1. the gas-phase reaction Ti(C5Me5)Et3 → Ti(C5Me5)HEt2 + C2H4: ωB97M-V//PBE0-D3(BJ) (remark: not checked against measurements) reaction enthalpy at 298 K 107.3 kJ/mol, Gibbs energy of reaction at 298 K and 1 bar 68 kJ/mol, Gibbs energy of reaction at 500 K and 1 bar 39 kJ/mol, Gibbs energy of reaction at 700 K and 1 bar 10 kJ/mol
2. H-Si(111) surface, reaction BCl3(g) + H* → BCl2* + HCl(g) (exchange with a surface group; the two bonds swap partners) at a surface Si atom, 1.15 nm² surface cell: transition-state theory on HSE06-D3(BJ)//r2SCAN+rVV10 with a CCSD(T) cluster correction (remark: not checked against measurements) log10 of the rate of crossing the barrier in s⁻¹ (from the gas at 1 Torr, per free site, 400 °C) -9.6, log10 of the rate of crossing the barrier in s⁻¹ (from the gas at 1 Torr, per free site, 600 °C) -6.8, log10 of the rate of crossing the barrier in s⁻¹ (from the gas at 1 Torr, per free site, 800 °C) -5.0, log10 of the rate of crossing the barrier in s⁻¹ (from the gas at 1 Torr, per free site, 1000 °C) -3.8, log10 of the rate constant of crossing the barrier in s⁻¹ (from the adsorbed state, 400 °C) -1.2, log10 of the rate constant of crossing the barrier in s⁻¹ (from the adsorbed state, 600 °C) 1.9
3. Ni2Al3 in P-3m1, no. 164, V_Ni: RPBE + dilute-defect thermodynamics with r2SCAN vibrations (remark: the same calculation in r2SCAN missed its lab check on diffusion in compounds) log10 of the equilibrium concentration per lattice site at 400 °C (stoichiometric crystal) -5.4, log10 of the equilibrium concentration per lattice site at 400 °C (0.2 at.% excess Al) -4.5, log10 of the equilibrium concentration per lattice site at 400 °C (0.2 at.% excess Ni) -6.8
4. an extra Hf atom in amorphous Ta2N, relaxed from the largest voids, mean over sites: RPBE on r2SCAN geometries (remark: not checked against measurements; a learned potential made the glass; the glass settled further at some sites) solution energy (against bulk Hf) -0.43 eV
5. N-adsorbed hcp Ru(10-10) surface with one N adatom per surface cell, termination whose next layer down is at a depth of 0.78 Å, surface supercell area 92 Å²: r²SCAN mean Ru-N bond length between added atoms and the substrate 1.92 Å
6. monoclinic (P21/c) HfO2 with Ca on 3.12% of the cation sites and compensating vacancies on 1.56% of the O sites, clamped to the polar phase's (111) plane at 0% biaxial strain, in its own lowest orientation, one quasi-random Hf31CaO63 cell: r2SCAN+rVV10 (remark: not checked against measurements; the monoclinic phase is strongly distorted) shortest edge of the pseudocubic cell 5.053 Å, middle edge of the pseudocubic cell 5.159 Å, longest edge of the pseudocubic cell 5.391 Å
7. beta-Si3N4, H_i–B_Si, charge -1, spin 1/2, about C1 symmetry, nucleus: N with 3 Si at 1.73 to 1.74 Å, 2.5 Å from the atom with the most spin: HSE06 (remark: this charge is never the stable one) isotropic ¹⁴N hyperfine coupling a 4.12 MHz, axial ¹⁴N hyperfine coupling b (A∥ = a + 2b) 2.21 MHz, quadrupole coupling eQVzz/h of ¹⁴N -2.37 MHz, field-gradient asymmetry η 0.05, net spin on the atom (in its Voronoi cell) 0.035 electrons, net s spin on the atom (in its PAW sphere) 0.002 electrons
8. reaction CH* → C* + H* on Si-terminated HfSi(210) (axes b < c < a): harmonic transition-state theory on r2SCAN+rVV10//rev-vdW-DF2 (remark: the same calculation in rev-vdW-DF2 missed its lab check on barriers; the surface itself rearranges) log10 of the backward rate constant in s⁻¹ (300 °C, per site at unit coverages) 7.5
9. gas-phase reaction Zn(C2H5)(acac) → Zn(C2H5) + acac, acac: acetylacetonate: r2SCAN-D4//PBE0-D3(BJ) (remark: not checked against measurements) reaction enthalpy at 298 K 394.5 kJ/mol
10. five-coordinate site of α-AlF3(01-12), reaction Al* + 3 F* + THF(g) → Al vacancy + AlF3(THF)(g) at a top Al atom (originally bonded to 5 F), surface unit cell of 1.92 nm²: RPBE//r2SCAN+rVV10 (remark: not checked against measurements) overall reaction energy per atom removed 1.99 eV
11. the gas-phase dissociative ionization e⁻ + RuO2I → RuO2 + I⁺ + 2 e⁻: CCSD(T)//ωB97X-D3(BJ) (remark: not checked against measurements; some of this molecule's thresholds have a large triples correction; includes a large, rough spin-orbit shift) thermochemical threshold energy at 0 K 12.54 eV
12. amorphous indium-zinc oxide (1:2 In:Zn), O atom (bonded to 2 In and 2 Zn; 2.66 Å from the defect) at interstitial H (charge -1; as H on metal; nearest metals Zn at 1.6 Å, In at 2.3 Å, In at 2.5 Å, Zn at 2.8 Å and In at 3.1 Å): r²SCAN (remark: not checked against measurements; a learned potential made the glass; the structure isn't a minimum in HSE06; usually not the lowest form at this charge; includes a lasting rearrangement of the glass; without the cell's charged background, about 0.2 eV higher per unit of positive charge; with the core hole its sign may differ) initial-state O 1s binding-energy shift (relative to its element's mean in the defect-free film) -0.08 eV, initial-state O 1s binding-energy shift (relative to the same atom without the defect) -0.11 eV
13. SiO2 (amorphous, dried, strained exposed Si, 1.4 free OH/nm²), reaction BCl3 → BCl2* + Cl* (opening one of the surface's Si-O bonds), 1.45 nm² surface unit cell: rev-vdW-DF2//r2SCAN+rVV10 (remark: r2SCAN+rVV10 missed its lab check on barriers; one patch of a glass that a learned potential made; the slab has a lower form) activation barrier (from the adsorbed state) 0.23 eV, transition-state energy (relative to the separated reactants) -0.23 eV
14. breakdown of AlH2(CH3) already adsorbed on Al/Ni-terminated NiAl(110) into AlH2* and CH3*: rev-vdW-DF2 (remark: this method missed its lab check) activation barrier from the adsorbed reactant 0.83 eV, energy of the transition state relative to the gas-phase reactant -1.33 eV
15. W on Mo's site beside a vacancy of S in free-standing monolayer 2H-MoS2: rev-vdW-DF2 (remark: not checked against measurements) binding energy (positive if they attract) (between neutral defects) -0.01 eV
16. bulk solid InF3 in R-3c, etch reaction InF3(s) + 2 pyridine(g) → InF3(py)2(g) (py = pyridine): rev-vdW-DF2//r2SCAN+rVV10 (remark: only r2SCAN+rVV10 has a lab check's verdict) overall reaction energy per atom removed 0.38 eV
17. Ti(CH3CH(CH3)O)(CH3C(CH3)O) adsorbed on Si/Ti-terminated C54-TiSi2(131) (axes a < b < c): rev-vdW-DF2 shortest bond from adsorbate Ti to surface Si 2.59 Å, shortest bond from adsorbate Ti to surface Ti 2.87 Å, shortest bond from adsorbate O to surface Ti 1.92 Å, longest C-C bond length within the adsorbate 1.52 Å, longest Ti-O bond length within the adsorbate 2.05 Å, longest C-O bond length within the adsorbate 1.46 Å
18. CsCl-type MgPd in Pm-3m, no. 221, structure optimized with r2SCAN: LAK + Boltzmann transport with a constant relaxation time (remark: the same calculation in r2SCAN missed its lab check on Hall coefficients for a constant mean free path; the lattice has imaginary phonons at 295 K in one or more functionals) ordinary weak-field Hall coefficient at 295 K (negative if electron-like) -0.060 ×10⁻¹⁰ m³/C
19. Th3P4-type La3Te4, structure optimized with r2SCAN: r²SCAN (remark: without dispersion, so weakly bound layers or chains may lie too far apart) mean Fermi velocity 2.43 ×10⁵ m/s
20. amorphous Ta2O5 with 4.7×10¹⁴ OH/cm², reaction [C6H6N]* + MoCl5 → Cl* + [C6H6N]MoCl4 at a full inhibitor layer of aniline (bound by aniline + OH* → C6H6N* + H2O; 3.9 per nm²), less one molecule per cell,, 1.27 nm² surface unit cell: r2SCAN+rVV10 (remark: not checked against measurements; an unconfirmed saddle; one patch of a glass that a learned potential made; the adsorbed precursor is ionized, so this holds only at about one per cell; the slab has a lower form) activation barrier (from the adsorbed state) 0.50 eV
21. FeSi-type RuSi in P213, interstitial Co: r2SCAN with HSE06 band edges (remark: an unsure finite-size correction; a lower state may be missing; a charge may not be stable; such peaks were too low in GaN; this method missed its lab check on levels) emission peak if radiative (hole capture at charge 0) 0.43 eV
22. Si4O5N2 on (001)-oriented Si, Si vacancy (charge 0; 0.6 Å into the Si from the interface; nearest its centre are Si at 1.3 Å, O at 1.4 Å and O at 2.1 Å) in a stack: PBEsol on HSE06 geometries (remark: atoms' shifts narrowly missed their lab check; one small model of the interface; atoms move off their sites) initial-state Si 2p binding-energy shift caused by the defect (one atom 3.3 Å from the defect's centre, the lower in value of 2 sorts there) 0.15 eV, initial-state Si 2p binding-energy shift caused by the defect (one atom 3.3 Å from the defect's centre, the higher in value of 2 sorts there) 0.44 eV, initial-state O 1s binding-energy shift caused by the defect (one atom 3.5 Å from the defect's centre) 0.15 eV, initial-state O 1s binding-energy shift caused by the defect (one atom 3.6 Å from the defect's centre) 0.20 eV, initial-state N 1s binding-energy shift caused by the defect (one atom 3.6 Å from the defect's centre) 0.16 eV, initial-state O 1s binding-energy shift caused by the defect (one atom 3.7 Å from the defect's centre) 0.14 eV
23. Ca-substituted wurtzite AlN, 12.5% on cation sites, with 4.17% of N sites vacant to compensate, relaxed lattice parameters and positions (zero stress), one Al42Ca6N46 SQS, no configurational averaging: r2SCAN+rVV10 (remark: this method missed its lab check) electromechanical coupling kt² 9.3 %
24. unsupported 6-cation-layer ZrO2 (001) slab cleaved from the tetragonal P42/nmc phase, O exchanged for NH on both surfaces at 1 per 26 Å² each, indexed to lattice parameters 3.6, 3.6 and 5.2 Å: r2SCAN on r2SCAN+rVV10 geometries (remark: not checked against measurements; sensitive to the arrangement of H) magnitude of the difference between its faces' vacuum levels 0.00 eV
25. gas-phase dissociation MoO2(acac)2 → MoO2(acac) + acac, acac: acetylacetonato: r2SCAN-D4//ωB97X-D3(BJ) (remark: not checked against measurements) bond dissociation energy at 0 K 3.33 eV
26. reaction Ir(acac)3* → Ir(CH3C(O)CHC(CH2)O)(acac)2* + H* on Al/Ir-terminated IrAl(110), acac: acetylacetonate: RPBE//rev-vdW-DF2 energy of the transition state relative to the gas-phase reactant 1.74 eV
27. CaF2 in Fm-3m, no. 225, Hf_Ca: HSE06 distance from the Hf atom to its nearest neighbour, F (charge -1) 2.13 Å, displacement of the Hf atom from the lattice site (charge -1) 0.44 Å, distance from the Hf atom to its nearest neighbour, F (charge -2) 2.28 Å, displacement of the Hf atom from the lattice site (charge -2) 0.45 Å
28. single Nb dopant replacing a host atom 2.1 Å under the Mo(110) surface: rev-vdW-DF2 (remark: this method missed its lab check on pure metals) substitution energy (Nb taken from solid Nb, Mo returned to solid Mo) -0.37 eV, segregation energy (from the like site 4.4 Å deep, negative if this site is favored) 0.02 eV
29. an isolated pair of neutral V and Cr atoms, lowest electronic state found, positive if the Cr end is positive: scalar-relativistic r2SCAN dipole moment (0.2 Å apart) 0.34 D, dipole moment (0.25 Å apart) -0.59 D, dipole moment (0.3 Å apart) -0.66 D, dipole moment (0.35 Å apart) 0.11 D, dipole moment (0.4 Å apart) 0.08 D, dipole moment (0.45 Å apart) 0.17 D
30. 180° polarization domain wall on (31-40) in wurtzite-structure AlN, IDB* structure, kink-kink separation 3.5 cells, kink-mediated wall motion using the existing kinks, ε_biax = +1% (⊥ polar axis): LDA on r2SCAN+rVV10 geometries (remark: not checked against measurements) wall energy 280.3 mJ/m², barrier for the whole wall to move one step 126.5 mJ/m²
31. COOH* on Si-terminated IrSi(011) (setting with b < a < c): optB88-vdW//rev-vdW-DF2 (remark: the same calculation in rev-vdW-DF2 missed its lab check) formation energy (against H2O(g), CH4(g) and H2(g)) 0.75 eV
32. adsorbate-free W(110) surface, ordered monolayer of the amine C12H27N (R-NH2 → RNH2*, R = dodecyl), coverage 4.04 molecules nm⁻², 2 per surface cell: optB88-vdW on rev-vdW-DF2 geometries (remark: not checked against measurements; noisy by about 0.05 eV) work function of the uncoated surface 5.07 eV